Within r²SCAN, Mg6SSe2Te3 (space group Pm) (+2.4% biaxial strain in the (100) plane) is found to have a lowest zone-center optical phonon frequency (negative if imaginary) of 42.16 cm⁻¹, an average high-frequency dielectric constant of 4.634 and an isotropically averaged refractive index n(λ → ∞) of 2.153.
CoRhO₄ (space group P2/m, monoclinic) was studied in rVV10, where its magnetic moment per atom equals 0.1 μ_B/atom.
MgS (magnesium sulphide) (space group R3m, rhombohedral) was studied in PET-OMat-S+D3(BJ) (machine-learned potential), where its ΔE relative to P42/mnm equals -36.25 meV/atom.
SrSc₂O₄ (strontium scandate) (space group C2/m, monoclinic) was studied in optB88-vdW (remark: doubtful: it includes the strain energy of another functional's geometry), where its ΔH_f equals -3.5 eV/atom.